Simulation summary

According to r2SCAN+rVV10, a wurtzite Al0.67Sc0.33N(0001) thin-film capacitor with its top and bottom Ni(111) electrodes shorted together (film of 8 cation planes, ordered alloy, rarer cation arranged in zigzag chains, cubic close-packed Ni strained in-plane to the film, abrupt interfaces and a single domain, interface the polarization is directed away from) (remark: not checked against measurements) has an out-of-plane separation Δz between the film's outermost cations and the electrode's terminating plane of 2.40 Å, a vertical buckling in the electrode's terminating layer at the interface of 0.43 Å, an electrode Bader charge (half nearest the interface) of 2.20 e/nm², a mean magnetic moment in the electrode's first plane of 0.75 μB, a ⟨q_Bader⟩ of the film's outermost N atoms of -1.94 e and a height of the film's outermost N atom relative to its last cation plane of 0.87 Å.